First-principles data

FeCoAlSi in F4̄3m, (110) slab, slab: large
functional: RPBE
COOH adsorption energy using the revised PBE functional of Hammer, Hansen and Nørskov: -1.09 eV
HCOO adsorption energy using the revised PBE functional of Hammer, Hansen and Nørskov: -1.36 eV
COOH adsorption energy minus HCOO adsorption energy using the RPBE functional: 0.27 eV

Ni8AuSn4Te8 in P63/mmc, (0001) surface
functional: RPBE
COOH adsorption energy using the revised PBE functional of Hammer, Hansen and Nørskov: -0.48 eV
HCOO adsorption energy using the revised PBE functional of Hammer, Hansen and Nørskov: -0.27 eV
COOH adsorption energy minus HCOO adsorption energy using the RPBE functional: -0.21 eV

Ni₁₂ZnSb₃ in P4/mmm, (114) slab
functional: RPBE
COOH adsorption energy using the revised PBE functional of Hammer, Hansen and Nørskov: -0.66 eV
HCOO adsorption energy using the revised PBE functional of Hammer, Hansen and Nørskov: -0.94 eV
COOH adsorption energy minus HCOO adsorption energy using the RPBE functional: 0.28 eV

orthorhombic NiGe in Pnma, (011) surface, slab: large
functional: RPBE
COOH adsorption energy using the revised PBE functional of Hammer, Hansen and Nørskov: -0.20 eV
HCOO adsorption energy using the revised PBE functional of Hammer, Hansen and Nørskov: -0.89 eV
COOH adsorption energy minus HCOO adsorption energy using the RPBE functional: 0.69 eV

AuSbP₂ in I4̄2d, (001) slab, slab: large
functional: RPBE
COOH adsorption energy using the revised PBE functional of Hammer, Hansen and Nørskov: -0.53 eV
HCOO adsorption energy using the revised PBE functional of Hammer, Hansen and Nørskov: -0.51 eV
COOH adsorption energy minus HCOO adsorption energy using the RPBE functional: -0.03 eV

Ni₆GaGe in Fm3̄m, (111) slab
functional: RPBE
COOH adsorption energy using the revised PBE functional of Hammer, Hansen and Nørskov: -0.66 eV
HCOO adsorption energy using the revised PBE functional of Hammer, Hansen and Nørskov: -0.87 eV
COOH adsorption energy minus HCOO adsorption energy using the RPBE functional: 0.21 eV

Rb₄Fe₁₆GeAsTe₁₄ in Cm, (001) slab, slab: large
functional: RPBE
COOH adsorption energy using the revised PBE functional of Hammer, Hansen and Nørskov: -0.27 eV
HCOO adsorption energy using the revised PBE functional of Hammer, Hansen and Nørskov: -0.57 eV
COOH adsorption energy minus HCOO adsorption energy using the RPBE functional: 0.30 eV

Ni5Au4Ga6 in I4/mmm, (001) surface
functional: RPBE
COOH adsorption energy using the revised PBE functional of Hammer, Hansen and Nørskov: 0.17 eV
HCOO adsorption energy using the revised PBE functional of Hammer, Hansen and Nørskov: -0.12 eV
COOH adsorption energy minus HCOO adsorption energy using the RPBE functional: 0.29 eV

Ni34Zn12N11 in P4/mmm, (001) surface
functional: RPBE
COOH adsorption energy using the revised PBE functional of Hammer, Hansen and Nørskov: -1.15 eV
HCOO adsorption energy using the revised PBE functional of Hammer, Hansen and Nørskov: -1.81 eV
COOH adsorption energy minus HCOO adsorption energy using the RPBE functional: 0.66 eV

Mn₂CoAl in F4̄3m, (110) slab
functional: RPBE
COOH adsorption energy using the revised PBE functional of Hammer, Hansen and Nørskov: -1.25 eV
HCOO adsorption energy using the revised PBE functional of Hammer, Hansen and Nørskov: -1.51 eV
COOH adsorption energy minus HCOO adsorption energy using the RPBE functional: 0.27 eV

AgCuCdInS₄ in I4̄, slab: large
functional: RPBE
COOH adsorption energy using the revised PBE functional of Hammer, Hansen and Nørskov: -0.97 eV
HCOO adsorption energy using the revised PBE functional of Hammer, Hansen and Nørskov: -0.07 eV

FeCoAlGe in F4̄3m, (110) slab, slab: large
functional: RPBE
COOH adsorption energy using the revised PBE functional of Hammer, Hansen and Nørskov: -1.02 eV
HCOO adsorption energy using the revised PBE functional of Hammer, Hansen and Nørskov: -1.34 eV
COOH adsorption energy minus HCOO adsorption energy using the RPBE functional: 0.32 eV